BaSrGa3(1 7 0) surface (space group Cmcm, no. 63) (outermost layer Ga, subsurface Ga and BaGa) was studied in DFT (r2SCAN), where its WF equals 3.02 eV.

A neutral In-site vacancy (V_In) in antiperovskite La3InN (at the In-rich extreme) was studied in r²SCAN+rVV10, where its formation energy without structural relaxation equals 4.02 eV.

Y3TaO7(1 1 0) surface (space group C222_1, no. 20) (outermost layer O, subsurface O, O and O, from the bulk band edges) was studied in hybrid DFT (HSE06), where its electron affinity (EA) equals 2.65 eV.

Pb2CdO2F2 (space group C2/m, no. 12) was studied in hybrid DFT (HSE06), where its theoretical energy band gap of an isolated layer equals 4.56 eV.

Within DFT (r2SCAN), IrTaO4 (space group I4_1md, no. 109) is found to have an enthalpy of formation of -2.06 eV atom⁻¹.

Tm(SeO3)Cl(0 1 0) surface (space group Pnma, no. 62) (outermost layer O, subsurface TmSeOCl) was studied in DFT (r2SCAN) (remark: 4f levels left out), where its occupied surface-state energy relative to the VBM equals 0.23 eV and its mean in-plane tensile surface stress equals 0.6 N/m.

F on O's site in Bi2S6O21 (space group P-1) (site 2i at 0.26 0.72 0.44) was studied in DD-RSH-CAM, where its (+1/-1) thermodynamic transition level above the valence band edge equals 4.77 eV and its (+1/-1) thermodynamic transition level below the conduction band edge equals 3.64 eV.

indium monosulfide (space group Pnnm, no. 58) was studied in r²SCAN with HSE06 band edges, where its p-type limit of E_F − E_V equals 0.36 eV and its depth of the n-type pinning level below E_C equals -0.22 eV.

The (100) surface of HfSe3 (space group P21/m) (ending in Se over Se and Hf, from the bulk band edges) was studied in hybrid DFT (HSE06), where its ionization potential equals 5.43 eV.

Within r²SCAN+U+rVV10, Mn3VCl8 (space group R-3m, no. 166) is found to have a theoretical energy band gap of an isolated layer of 3.07 eV and a theoretical monolayer minimum same-spin direct bandgap of 3.12 eV.

Within r²SCAN with HSE06 band edges, a S-on-Zn antisite (S_Zn) in Mg2ZnS3 (space group Cc, no. 9) (in the growth limit that most favours this defect) is found to have a formation energy at the VBM for charge state +3 of 1.21 eV, a formation energy at the VBM for charge state +2 of 0.84 eV, a formation energy at the VBM for charge state +1 of 1.23 eV, a formation energy at the VBM for charge state 0 of 2.28 eV, a formation energy at the VBM for charge state -1 of 4.61 eV and a formation energy at the VBM for charge state -2 of 7.12 eV.

Within DFT (r2SCAN), LaIr2Ga2(0 0 1) surface (space group I4/mmm, no. 139) (outermost layer Ga, subsurface 2 Ir) is found to have a WF of 4.64 eV.

Within hybrid DFT (HSE06), the Zn–Sn complex (Zn_Ga–Sn_Ga) in wurtzite gallium nitride is found to have an association energy (Fermi level at the valence band maximum, positive means attraction) of 0.15 eV, an association energy (Fermi level in the middle of the gap, positive means attraction) of 0.49 eV, an association energy (Fermi level at the conduction band minimum, positive means attraction) of 0.49 eV and an association energy (neutral defects, positive means attraction) of 3.35 eV.

Sn-site Al (Al_Sn) in Ba2Sn3O8 (space group C2/m, no. 12) (Wyckoff position 2a (0, 0, 0)) was studied in r²SCAN with HSE06 band edges, where its emission FWHM at 300 K for electron capture in charge state 0 equals 0.71 eV.

Within DFT (r2SCAN), the (10-11) surface of Cr5Si3B (space group P63/mcm) (ending in Cr2B over CrSi) is found to have a WF of 4.14 eV.

Within DFT (r2SCAN), a substitutionally disordered alloy of Mn0.233Sc0.767Ni (space group Pm-3m, no. 221) is found to have an average first-neighbour Mn–Ni interatomic distance of 2.63 angstrom and an average first-neighbour Sc–Ni interatomic distance of 2.70 angstrom.

Within hybrid DFT (HSE06), a Te-site vacancy (V_Te) in BaGeTeO6 (space group P312, no. 149) is found to have a (+3/+2) thermodynamic transition level above the valence band edge of 0.71 eV, a (+3/+2) thermodynamic transition level below the conduction band edge of 4.32 eV, a (+2/+1) thermodynamic transition level above the valence band edge of 2.37 eV, a (+2/+1) thermodynamic transition level below the conduction band edge of 2.65 eV, a (+1/0) thermodynamic transition level above the valence band edge of 2.38 eV and a (+1/0) thermodynamic transition level below the conduction band edge of 2.64 eV.

The (100) surface of Ca4Mn2O7 (space group Cmce) (ending in 2 O over 2 Ca) was studied in r²SCAN+U, where its mean in-plane tensile surface stress equals 2.1 N/m.

The Sr–Sn complex (Sr_Hf–Sn_Hf) in m-hafnia was studied in hybrid DFT (HSE06) (remark: some electrons of Sn_Hf–Sr_Hf(-4) may be the host's own), where its association energy (Fermi level at the conduction band minimum, positive means attraction) equals -0.61 eV.

In-site Sn (Sn_In) in Mg2InPN4 (space group Pmn2_1, no. 31) (at the chemical potentials of the host's decomposition phases) was studied in r²SCAN with HSE06 band edges (remark: further charges may be stable), where its defect formation energy with E_F halfway between the VBM and CBM equals 0.37 eV.

Within r²SCAN with HSE06 band edges, Cl on O's site in Mg2Ge3O8 (space group C2/m) (site 4i at 0.39 0 0.6, in the growth that favours it most) (remark: further charges may be stable) is found to have a formation energy at the VBM for charge state +1 of -1.35 eV and a formation energy at the VBM for charge state -1 of 8.93 eV.

Within r²SCAN+rVV10 with HSE06 band edges, a S-on-Hg antisite (S_Hg) in ordered Hg0.5Cd0.5S (space group Pna2_1, no. 33) is found to have a zero-phonon line for electron capture in charge state +1 of 0.76 eV, a relaxation energy E_rel (electron capture, initial charge +1) of 0.58 eV, a mean energy of the phonons coupled to electron capture by a center of charge +1 of 20 meV, a Huang–Rhys factor (lower bound) for electron capture in the +1 charge state of 29.2 and a classical electron capture barrier ΔE_b (initial charge +1) of 0.01 eV.

The (010) surface of Ca2TaN3 (space group Cmc21) (ending in N over Ca2Ta) was studied in DFT (r2SCAN), where its theoretical E_g(surface) equals 1.26 eV.

A Ti-site vacancy (V_Ti) in ordered inverse spinel magnesium orthotitanate was studied in r²SCAN with HSE06 band edges (remark: further charges may be stable), where its (+1/0) thermodynamic transition level above the valence band edge equals 1.48 eV, its (+1/0) thermodynamic transition level below the conduction band edge equals 3.75 eV, its (0/-1) thermodynamic transition level above the valence band edge equals 1.99 eV, its (0/-1) thermodynamic transition level below the conduction band edge equals 3.24 eV, its (-1/-2) thermodynamic transition level above the valence band edge equals 2.07 eV and its (-1/-2) thermodynamic transition level below the conduction band edge equals 3.16 eV.

Interstitial S in MgHgS2 (space group P3m1) was studied in r²SCAN with HSE06 band edges (remark: further charges may be stable), where its (+2/0) thermodynamic transition level above the valence band edge equals 0.49 eV and its (+2/0) thermodynamic transition level below the conduction band edge equals 1.24 eV.

A native O interstitial (O_i) in neodymium hydroxysulfate (space group P2_1/c, no. 14) was studied in hybrid DFT (HSE06) (remark: 4f levels left out), where its (+2/+1) thermodynamic transition level above the valence band edge equals 0.95 eV, its (+2/+1) thermodynamic transition level below the conduction band edge equals 6.44 eV, its (+1/0) thermodynamic transition level above the valence band edge equals 2.10 eV, its (+1/0) thermodynamic transition level below the conduction band edge equals 5.28 eV, its (0/-2) thermodynamic transition level above the valence band edge equals 3.51 eV and its (0/-2) thermodynamic transition level below the conduction band edge equals 3.88 eV.

A self-localized electron in ordered ZnTe0.5Se0.5 (space group I-42d, no. 122) was studied in r²SCAN+rVV10 (remark: no self-trapped carrier was found), where its E_ST equals 0.00 eV.

A Sb-on-Ca antisite (Sb_Ca) in weberite-type calcium pyroantimonate (Wyckoff position 4a (0, 0, 0)) was studied in DD-RSH-CAM, where its (+3/+1) thermodynamic transition level above the valence band edge equals 2.73 eV and its (+3/+1) thermodynamic transition level below the conduction band edge equals 2.70 eV.

Within DFT (r2SCAN), CuMg2V2O8(1 0 1) surface (space group P2_1/c, no. 14) (outermost layer O (out of CuO2), subsurface MgO, half a layer of O, V, O, CuO (out of CuO2), O, V, MgO and 2 O) is found to have a theoretical E_g(surface) of 1.14 eV.

arsenic selenide(1 0 0) surface (space group C2/m, no. 12) (outermost layer Se, subsurface As, from the bulk band edges) was studied in hybrid DFT (HSE06), where its ionization potential equals 5.40 eV.

A Rb-on-Dy antisite (Rb_Dy) in RbDyO2 (space group R-3m, no. 166) was studied in hybrid DFT (HSE06) (remark: further charges may be stable; 4f levels left out), where its (-1/-2) thermodynamic transition level above the valence band edge equals 1.19 eV and its (-1/-2) thermodynamic transition level below the conduction band edge equals 3.88 eV.

Within DFT (r2SCAN), Ba2InIrO6(2 0 -1) surface (space group C2/m, no. 12) (outermost layer Ba, subsurface O) is found to have a WF of 3.39 eV.